We ran HSE on orthorhombic MnTe (Cmc2$_{1}$, no. 36) (+2.4% strain along [100], no Poisson relaxation) and found that its calculated band gap is 3.02 eV. Experimentally, unstrained MnTe (P63/mmc) has a band gap of 1.3 eV (approximate).
We ran HSE on tetragonal BSi$_{2}$As (I$\bar{4}$2d, no. 122) ((100)-plane biaxial strain: +1%, cell clamped out of plane) and found that its mean distance to the nearest neighbour is 2.128 Å, its shortest distance from Si to its first shell of neighbours is 2.037 Å and its longest distance from Si to its first shell of neighbours is 2.038 Å.
We ran r²SCAN on cubic RbKSe (F$\bar{4}$3m, no. 216) and found that its mean electron effective mass is 0.34 m_e.
When orthorhombic CaLaSi$_{2}$ (Pmc2$_{1}$, no. 26) is calculated with MACE-MPA-0 (machine-learned potential), the volume is 24.5 Å³/atom.
When monoclinic TlZrS$_{2}$Cl (P2$_{1}$/m, no. 11) is calculated with HISS, the calculated band gap is 2.29 eV.
When trigonal BaInP (P3m1, no. 156) is calculated with r²SCAN, the hole mass (harmonic mean over directions) is 0.338 m_e.
When In4AlSb2P3 (Cm) is calculated with DFT-LDA, the formation energy is -0.18 eV/atom.
We ran GGA-PBEsol on rhombohedral Hg$_{4}$BeSeTe$_{4}$ (R3m, no. 160) and found that its lowest optical phonon at the zone centre (negative if imaginary) is 16.28 cm⁻¹.
We ran r²SCAN+SOC on tetragonal Nb$_{5}$Mo (P4/mmm, no. 123) and found that its density of states within about 0.2 eV of the Fermi level is 1.138 states/eV per atom.
When orthorhombic Ag$_{2}$FeSnS$_{4}$ (Fmm2, no. 42) is calculated with TM, the net magnetic moment is 0.00 μB/atom.
When tetragonal Y$_{3}$LuZn$_{2}$In$_{2}$ (I4mm, no. 107) is calculated with SevenNet-l3i5 (machine-learned potential) (remark: doubtful: it relaxed to a cell whose proportions differ from the given one's by over 8%), the bulk modulus is 60 GPa.
When rhombohedral ScNaTe$_{2}$ (R3m, no. 160) is calculated with SevenNet-0 (machine-learned potential), the formation energy is -1.17 eV/atom.